formula	system	functional	remark	energy of the activated complex relative to the reactant in the gas phase [eV]
transfer of one hydrogen atom from H₂O* to the surface, leaving OH*, on Ru(0001) initially covered with 1.9 EtCp groups/nm²	surface cell area 1.59 nm²	rev-vdW-DF2	this method missed its lab check on clean surfaces' barriers; any barrier to entering the layer is left out	0.12